PBEsol on HSE06 geometries gives Tc on Zr's site in monoclinic ZrO2 [P21/c] (charge 0, spin 3/2, about C1 symmetry, nucleus: Zr with 7 O at 2.05 to 2.26 Å, 3.19 Å from the atom with the most spin) (remark: hardly checked against measurements for such a metal; the isotropic part lacks core polarization) an axial hyperfine parameter b of ⁹¹Zr (defined by A∥ = a + 2b) of -0.70 MHz.
DD-PBE0 on HSE06 geometries gives the complex formed by Al incorporated on the Hf sublattice and La incorporated on the Hf sublattice in HfZrO4 [Pc, #7] (polar orthorhombic phase, Hf and Zr in alternate (001) planes, charge -1, spin 1/2, about C1 symmetry, nucleus: Zr with 7 O at 2.06 to 2.29 Å, 3.55 Å from the atom with the most spin) (remark: this charge is never the stable one; the isotropic part lacks core polarization) an axial hyperfine parameter b of ⁹¹Zr (defined by A∥ = a + 2b) of -0.46 MHz.